DFT results

CdAg2SiS2Se2 (#5), biaxial ε∥ = +1.6%, (001) plane | r2SCAN | energy at which optical absorption first reaches 10 per micrometre 2.777 eV | reflectivity at 589 nm 22.77 % | real part of the complex refractive index at 589 nm 2.813 | imaginary refractive index (589 nm) 0.175 | real part of the complex refractive index at 193 nm 2.222 | imaginary refractive index (193 nm) 1.523
Cu2InBSe4 (Aem2) | HSE06 | energy at which optical absorption first reaches 10 per micrometre 2.135 eV | reflectivity at 589 nm 32.74 % | real part of the complex refractive index at 589 nm 3.621 | imaginary refractive index (589 nm) 0.424 | real part of the complex refractive index at 193 nm 2.300 | imaginary refractive index (193 nm) 1.687
BaZn2As2 (P-3m1) | HSE06 | energy at which optical absorption first reaches 10 per micrometre 1.905 eV | reflectivity at 589 nm 40.80 % | real part of the complex refractive index at 589 nm 4.298 | imaginary refractive index (589 nm) 0.986 | real part of the complex refractive index at 193 nm 1.366 | imaginary refractive index (193 nm) 2.405
beta-beryllium monoxide | HSE06 | energy at which optical absorption first reaches 10 per micrometre 9.864 eV | reflectivity at 589 nm 5.700 % | real part of the complex refractive index at 589 nm 1.627 | imaginary refractive index (589 nm) 0.000 | real part of the complex refractive index at 193 nm 1.720 | imaginary refractive index (193 nm) 0.000 [measured: BeO (hexagonal, P63mc): refractive index 1.719 (293 K)]
Ni2Se3 (#63) | HSE06 | energy at which optical absorption first reaches 10 per micrometre 1.706 eV | reflectivity at 589 nm 39.65 % | real part of the complex refractive index at 589 nm 3.894 | imaginary refractive index (589 nm) 1.362 | real part of the complex refractive index at 193 nm 1.763 | imaginary refractive index (193 nm) 1.579
Ag3AlGa2S6 (P31c) | HSEsol | energy at which optical absorption first reaches 10 per micrometre 2.945 eV | reflectivity at 589 nm 25.61 % | real part of the complex refractive index at 589 nm 3.050 | imaginary refractive index (589 nm) 0.002 | real part of the complex refractive index at 193 nm 2.480 | imaginary refractive index (193 nm) 1.803
GaAlS2Se (#36) | HSE06+D3(BJ) | energy at which optical absorption first reaches 10 per micrometre 4.213 eV | reflectivity at 589 nm 19.39 % | real part of the complex refractive index at 589 nm 2.574 | imaginary refractive index (589 nm) 0.000 | real part of the complex refractive index at 193 nm 2.955 | imaginary refractive index (193 nm) 1.585
ordered PbS0.2Te0.8 (#166) | PBEsol | energy at which optical absorption first reaches 10 per micrometre 1.267 eV | reflectivity at 589 nm 69.97 % | real part of the complex refractive index at 589 nm 6.221 | imaginary refractive index (589 nm) 5.543 | real part of the complex refractive index at 193 nm 1.272 | imaginary refractive index (193 nm) 1.619